Relaxed structures from a DFT study of CH3O adsorbed on Mo(110) precovered with 12.5 CO per nm²

They can include metastable forms and reference structures, such as a clean host or a free molecule. Learned potentials proposed many of the starting structures, and made any amorphous part.

A slab (C15H3Mo64O15), relaxed in rev-vdW-DF2 with the first 32 atoms held:
97
Lattice="10.9074 0 0 -3.6358 10.2836 0 0 0 22.5" pbc="T T F"
Mo 0 0 6
Mo 2.727 0 6
Mo 5.454 0 6
Mo 8.181 0 6
Mo -0.909 2.571 6
Mo 1.818 2.571 6
Mo 4.545 2.571 6
Mo 7.272 2.571 6
Mo -1.818 5.142 6
Mo 0.909 5.142 6
Mo 3.636 5.142 6
Mo 6.363 5.142 6
Mo -2.727 7.713 6
Mo 0 7.713 6
Mo 2.727 7.713 6
Mo 5.454 7.713 6
Mo 0.909 1.285 8.226
Mo 3.636 1.285 8.226
Mo 6.363 1.285 8.226
Mo 9.089 1.285 8.226
Mo 0 3.856 8.226
Mo 2.727 3.856 8.226
Mo 5.454 3.856 8.226
Mo 8.181 3.856 8.226
Mo -0.909 6.427 8.226
Mo 1.818 6.427 8.226
Mo 4.545 6.427 8.226
Mo 7.272 6.427 8.226
Mo -1.818 8.998 8.226
Mo 0.909 8.998 8.226
Mo 3.636 8.998 8.226
Mo 6.363 8.998 8.226
Mo 10.885 0.014 10.429
Mo -0.908 2.575 10.447
Mo 1.817 2.572 10.428
Mo 4.553 2.564 10.441
Mo -1.815 5.143 10.447
Mo 3.659 5.127 10.419
Mo 6.373 5.135 10.444
Mo 5.454 7.715 10.434
Mo 1.815 10.28 10.448
Mo 4.54 10.281 10.447
Mo 7.279 2.564 10.453
Mo 0.914 5.165 10.479
Mo -2.713 7.722 10.468
Mo 0.013 7.705 10.477
Mo 2.709 7.702 10.482
Mo -0.917 10.267 10.466
Mo 1.865 6.392 12.646
Mo -1.894 9.043 12.611
Mo 0.885 1.264 12.669
Mo 3.624 1.276 12.684
Mo 6.354 1.276 12.696
Mo 9.088 1.276 12.684
Mo -0.008 3.857 12.679
Mo 2.72 3.854 12.659
Mo 5.456 3.854 12.676
Mo 8.189 3.861 12.695
Mo 4.543 6.423 12.656
Mo 7.282 6.432 12.685
Mo 3.614 8.999 12.686
Mo 6.359 9.004 12.675
Mo -0.891 6.493 12.767
Mo 0.841 8.959 12.764
O 0.672 7.237 14.155
C -2.026 7.17 14.337
C -0.253 9.863 14.279
C 2.901 2.066 14.421
C 1.828 4.476 14.365
C 4.614 4.468 14.426
C 6.361 6.87 14.441
C 3.724 7.094 14.372
C 2.788 9.606 14.437
C 8.375 1.765 14.522
C 5.626 1.899 14.485
C -0.864 4.274 14.464
C 7.36 4.339 14.484
C 0.253 1.473 14.593
C 5.778 9.494 14.563
O -0.622 9.857 15.403
O 1.699 4.657 15.514
O 3.56 7.173 15.528
O -2.146 7.494 15.462
O 5.474 2.022 15.631
O 2.777 2.2 15.571
O -1.014 4.386 15.617
O 7.194 4.433 15.63
O 4.434 4.593 15.569
O 6.192 6.928 15.591
C 0.646 7.184 15.638
O 2.558 9.683 15.581
O 0.114 1.542 15.739
O 8.231 1.867 15.669
O 5.604 9.579 15.704
H 0.018 6.347 15.94
H 1.663 7.046 15.995
H 0.237 8.121 16.008

A slab (C15H3Mo64O15), relaxed in rev-vdW-DF2 with the first 32 atoms held:
97
Lattice="10.9074 0 0 -3.6358 10.2836 0 0 0 22.5" pbc="T T F"
Mo 0 0 6
Mo 2.727 0 6
Mo 5.454 0 6
Mo 8.181 0 6
Mo -0.909 2.571 6
Mo 1.818 2.571 6
Mo 4.545 2.571 6
Mo 7.272 2.571 6
Mo -1.818 5.142 6
Mo 0.909 5.142 6
Mo 3.636 5.142 6
Mo 6.363 5.142 6
Mo -2.727 7.713 6
Mo 0 7.713 6
Mo 2.727 7.713 6
Mo 5.454 7.713 6
Mo 0.909 1.285 8.226
Mo 3.636 1.285 8.226
Mo 6.363 1.285 8.226
Mo 9.089 1.285 8.226
Mo 0 3.856 8.226
Mo 2.727 3.856 8.226
Mo 5.454 3.856 8.226
Mo 8.181 3.856 8.226
Mo -0.909 6.427 8.226
Mo 1.818 6.427 8.226
Mo 4.545 6.427 8.226
Mo 7.272 6.427 8.226
Mo -1.818 8.998 8.226
Mo 0.909 8.998 8.226
Mo 3.636 8.998 8.226
Mo 6.363 8.998 8.226
Mo 10.901 0.006 10.441
Mo -0.91 2.574 10.448
Mo 1.831 2.574 10.44
Mo 4.545 2.567 10.447
Mo -1.816 5.14 10.442
Mo 0.912 5.143 10.437
Mo 3.648 5.144 10.444
Mo -2.73 7.721 10.44
Mo 2.749 7.702 10.426
Mo 5.459 7.714 10.443
Mo 8.18 0.002 10.45
Mo 7.274 2.563 10.453
Mo 6.366 5.135 10.451
Mo 0.012 7.729 10.471
Mo -0.933 10.275 10.486
Mo 1.796 10.271 10.483
Mo 0.948 8.964 12.64
Mo 0.863 1.319 12.669
Mo 6.359 1.293 12.696
Mo 9.096 1.286 12.694
Mo -0.002 3.867 12.68
Mo 2.722 3.863 12.678
Mo 5.457 3.866 12.694
Mo 8.187 3.861 12.683
Mo -0.922 6.445 12.663
Mo 1.816 6.43 12.658
Mo 4.546 6.444 12.682
Mo 7.281 6.448 12.685
Mo 3.627 9.001 12.671
Mo 6.418 9.019 12.677
Mo -1.799 9.07 12.675
Mo 3.6 1.276 12.766
O -0.332 9.802 14.103
C 2.904 2.22 14.445
C 1.939 4.585 14.417
C -1.804 7.062 14.376
C 0.934 7.051 14.364
C 3.721 7.084 14.43
C 2.869 9.654 14.434
C 8.384 1.826 14.516
C 5.629 1.935 14.47
C -0.764 4.35 14.5
C 7.431 4.407 14.487
C 4.712 4.523 14.468
C 6.432 6.959 14.457
C 0.278 1.581 14.595
C 5.856 9.569 14.555
O 0.794 7.216 15.514
O -1.968 7.302 15.511
O 5.501 2.058 15.623
O 2.809 2.332 15.605
O -0.908 4.483 15.646
O 7.287 4.516 15.635
O 4.551 4.645 15.612
O 1.808 4.732 15.566
O 6.267 7.029 15.607
O 3.54 7.186 15.576
O 2.629 9.734 15.574
C -0.457 9.843 15.572
O 0.138 1.669 15.743
O 8.246 1.935 15.664
O 5.689 9.669 15.697
H -1.459 10.215 15.807
H 3.948 0.226 15.968
H -0.324 8.837 15.962

A slab (C15H3Mo64O15), relaxed in rev-vdW-DF2 with the first 32 atoms held:
97
Lattice="10.9074 0 0 -3.6358 10.2836 0 0 0 22.5" pbc="T T F"
Mo 0 0 6
Mo 2.727 0 6
Mo 5.454 0 6
Mo 8.181 0 6
Mo -0.909 2.571 6
Mo 1.818 2.571 6
Mo 4.545 2.571 6
Mo 7.272 2.571 6
Mo -1.818 5.142 6
Mo 0.909 5.142 6
Mo 3.636 5.142 6
Mo 6.363 5.142 6
Mo -2.727 7.713 6
Mo 0 7.713 6
Mo 2.727 7.713 6
Mo 5.454 7.713 6
Mo 0.909 1.285 8.226
Mo 3.636 1.285 8.226
Mo 6.363 1.285 8.226
Mo 9.089 1.285 8.226
Mo 0 3.856 8.226
Mo 2.727 3.856 8.226
Mo 5.454 3.856 8.226
Mo 8.181 3.856 8.226
Mo -0.909 6.427 8.226
Mo 1.818 6.427 8.226
Mo 4.545 6.427 8.226
Mo 7.272 6.427 8.226
Mo -1.818 8.998 8.226
Mo 0.909 8.998 8.226
Mo 3.636 8.998 8.226
Mo 6.363 8.998 8.226
Mo 10.901 0.005 10.441
Mo -0.91 2.574 10.448
Mo 1.831 2.574 10.44
Mo 4.545 2.567 10.447
Mo -1.816 5.139 10.442
Mo 0.911 5.143 10.437
Mo 3.648 5.144 10.444
Mo -2.73 7.72 10.44
Mo 2.749 7.702 10.426
Mo 5.459 7.714 10.444
Mo 8.18 0.002 10.45
Mo 7.274 2.563 10.453
Mo 6.366 5.135 10.451
Mo 0.012 7.728 10.471
Mo -0.933 10.275 10.486
Mo 1.795 10.271 10.483
Mo 0.946 8.964 12.64
Mo 0.86 1.317 12.669
Mo 6.357 1.293 12.696
Mo 9.094 1.285 12.694
Mo -0.002 3.865 12.679
Mo 2.721 3.862 12.677
Mo 5.456 3.865 12.694
Mo 8.187 3.861 12.683
Mo -0.922 6.444 12.663
Mo 1.815 6.429 12.658
Mo 4.545 6.442 12.681
Mo 7.281 6.448 12.686
Mo 3.626 9 12.671
Mo 6.415 9.017 12.677
Mo -1.8 9.069 12.675
Mo 3.598 1.276 12.766
O -0.335 9.801 14.103
C 2.894 2.216 14.443
C 1.938 4.585 14.416
C -1.802 7.052 14.38
C 0.933 7.05 14.364
C 3.72 7.083 14.43
C 2.853 9.65 14.428
C 8.377 1.827 14.513
C 5.622 1.933 14.468
C -0.764 4.337 14.503
C 7.43 4.409 14.486
C 4.71 4.523 14.467
C 6.434 6.963 14.457
C 5.827 9.563 14.548
C 0.27 1.561 14.595
O 0.794 7.216 15.514
O -1.965 7.287 15.515
O 5.492 2.055 15.621
O 2.796 2.328 15.603
O -0.908 4.466 15.648
O 7.285 4.519 15.634
O 4.55 4.644 15.612
O 1.808 4.732 15.565
O 6.269 7.033 15.607
O 3.54 7.187 15.575
O 2.607 9.727 15.567
C -0.464 9.84 15.573
O 0.128 1.641 15.743
O 8.237 1.936 15.661
O 5.652 9.662 15.69
H -1.469 10.208 15.805
H 3.937 0.225 15.972
H -0.328 8.834 15.962

A slab (C15H3Mo64O15), relaxed in rev-vdW-DF2 with the first 32 atoms held:
97
Lattice="10.9074 0 0 -3.6358 10.2836 0 0 0 22.5" pbc="T T F"
Mo 0 0 6
Mo 2.727 0 6
Mo 5.454 0 6
Mo 8.181 0 6
Mo -0.909 2.571 6
Mo 1.818 2.571 6
Mo 4.545 2.571 6
Mo 7.272 2.571 6
Mo -1.818 5.142 6
Mo 0.909 5.142 6
Mo 3.636 5.142 6
Mo 6.363 5.142 6
Mo -2.727 7.713 6
Mo 0 7.713 6
Mo 2.727 7.713 6
Mo 5.454 7.713 6
Mo 0.909 1.285 8.226
Mo 3.636 1.285 8.226
Mo 6.363 1.285 8.226
Mo 9.089 1.285 8.226
Mo 0 3.856 8.226
Mo 2.727 3.856 8.226
Mo 5.454 3.856 8.226
Mo 8.181 3.856 8.226
Mo -0.909 6.427 8.226
Mo 1.818 6.427 8.226
Mo 4.545 6.427 8.226
Mo 7.272 6.427 8.226
Mo -1.818 8.998 8.226
Mo 0.909 8.998 8.226
Mo 3.636 8.998 8.226
Mo 6.363 8.998 8.226
Mo 8.161 0.013 10.429
Mo -0.907 2.576 10.434
Mo -1.811 5.144 10.445
Mo 0.914 5.143 10.438
Mo 3.647 5.138 10.445
Mo -2.72 7.705 10.445
Mo 2.753 7.702 10.416
Mo 1.832 2.565 10.451
Mo 4.549 2.57 10.452
Mo 7.27 2.569 10.452
Mo 6.371 5.136 10.45
Mo 0.003 7.74 10.487
Mo 5.461 7.721 10.456
Mo -0.916 10.281 10.467
Mo 1.795 10.277 10.482
Mo 7.264 10.26 10.461
Mo 0.966 8.964 12.634
Mo 6.342 9.017 12.587
Mo 0.865 1.321 12.681
Mo 6.372 1.292 12.695
Mo 9.084 1.266 12.663
Mo -0.011 3.869 12.684
Mo 2.731 3.858 12.677
Mo 5.463 3.863 12.697
Mo 8.188 3.858 12.681
Mo -0.922 6.443 12.687
Mo 1.812 6.422 12.66
Mo 4.553 6.447 12.678
Mo 7.279 6.442 12.681
Mo 3.635 8.995 12.669
Mo 3.62 1.263 12.767
Mo -1.81 9.068 12.79
O -0.251 9.797 14.132
C -3.05 9.585 14.314
C 1.958 4.577 14.422
C -1.813 7.019 14.42
C 6.39 6.96 14.43
C 0.95 7.05 14.37
C 3.705 7.054 14.424
C 5.705 1.903 14.501
C 0.26 1.979 14.5
C 2.973 2.197 14.463
C 7.442 4.283 14.524
C -0.787 4.471 14.461
C 4.731 4.499 14.481
C 2.989 9.61 14.487
C 8.499 1.477 14.604
O 7.363 9.625 15.382
O 0.81 7.208 15.521
O 2.884 2.322 15.621
O -0.912 4.607 15.611
O 4.576 4.626 15.625
O 1.819 4.715 15.571
O -1.972 7.148 15.572
O 3.522 7.122 15.573
O 6.215 7.161 15.562
O 2.777 9.695 15.628
C -0.315 9.823 15.604
O 5.587 2.028 15.654
O 0.164 2.104 15.652
O 7.299 4.394 15.67
O 8.36 1.535 15.75
H 2.436 0.107 15.894
H 4.225 0.019 15.985
H -0.394 8.801 15.967

A slab (C15H3Mo64O15), relaxed in rev-vdW-DF2 with the first 32 atoms held:
97
Lattice="10.9074 0 0 -3.6358 10.2836 0 0 0 22.5" pbc="T T F"
Mo 0 0 6
Mo 2.727 0 6
Mo 5.454 0 6
Mo 8.181 0 6
Mo -0.909 2.571 6
Mo 1.818 2.571 6
Mo 4.545 2.571 6
Mo 7.272 2.571 6
Mo -1.818 5.142 6
Mo 0.909 5.142 6
Mo 3.636 5.142 6
Mo 6.363 5.142 6
Mo -2.727 7.713 6
Mo 0 7.713 6
Mo 2.727 7.713 6
Mo 5.454 7.713 6
Mo 0.909 1.285 8.226
Mo 3.636 1.285 8.226
Mo 6.363 1.285 8.226
Mo 9.089 1.285 8.226
Mo 0 3.856 8.226
Mo 2.727 3.856 8.226
Mo 5.454 3.856 8.226
Mo 8.181 3.856 8.226
Mo -0.909 6.427 8.226
Mo 1.818 6.427 8.226
Mo 4.545 6.427 8.226
Mo 7.272 6.427 8.226
Mo -1.818 8.998 8.226
Mo 0.909 8.998 8.226
Mo 3.636 8.998 8.226
Mo 6.363 8.998 8.226
Mo -0.904 2.573 10.447
Mo 4.563 2.554 10.426
Mo 7.275 2.559 10.444
Mo 6.363 5.14 10.437
Mo 9.092 5.129 10.44
Mo -0.007 7.718 10.442
Mo 2.719 7.714 10.44
Mo 5.457 7.712 10.441
Mo 8.178 7.713 10.448
Mo 1.819 10.279 10.443
Mo 0.009 0.001 10.453
Mo 2.726 0.001 10.45
Mo 8.189 0 10.451
Mo 1.824 2.597 10.483
Mo 3.626 5.126 10.471
Mo 0.91 5.168 10.486
Mo 2.774 3.834 12.64
Mo 0.902 1.29 12.695
Mo 3.633 1.295 12.671
Mo 6.351 1.282 12.681
Mo 9.084 1.283 12.693
Mo 5.452 3.86 12.658
Mo 8.175 3.862 12.677
Mo 1.759 6.389 12.675
Mo 4.526 6.435 12.663
Mo 7.264 6.428 12.679
Mo -0.953 6.464 12.669
Mo 0.911 8.944 12.678
Mo -1.814 8.996 12.694
Mo 3.622 8.985 12.686
Mo 6.363 8.993 12.683
Mo -0.001 3.897 12.766
O 1.559 4.763 14.103
C 2.766 1.81 14.428
C 5.475 1.849 14.43
C -1.12 4.254 14.443
C 7.236 4.364 14.416
C 4.577 4.488 14.364
C 3.66 7.065 14.379
C 0.056 1.775 14.467
C 8.219 1.771 14.467
C 6.569 6.993 14.502
C 0.205 9.321 14.549
C -2.559 9.497 14.514
C 5.598 9.528 14.487
C 2.859 9.615 14.458
C -1.374 6.946 14.595
O 4.376 4.565 15.514
O 3.384 7.141 15.515
O -0.102 1.859 15.621
O 8.052 1.883 15.612
O 2.611 2.018 15.567
O 5.317 1.986 15.576
O -1.258 4.31 15.603
O 7.054 4.439 15.565
C 1.481 4.872 15.572
O 6.4 7.087 15.648
O 5.448 9.629 15.634
O 2.739 9.749 15.607
O -1.494 7.054 15.743
O 0.054 9.455 15.691
O -2.707 9.594 15.662
H 0.805 5.701 15.806
H 1.101 3.93 15.972
H 2.477 5.073 15.959
